## monoclinic NaAgTl<sub>2</sub>S<sub>2</sub>Se<sub>2</sub> (C2, no. 5)
TASK results
calculated band gap: 0.84 eV

## trigonal Ba<sub>2</sub>SrAs<sub>2</sub> (P-3m1, no. 164), ε<sub>biax</sub> = +1.5% in the (0001) plane, all other strains zero
M06 results
calculated band gap: 1.59 eV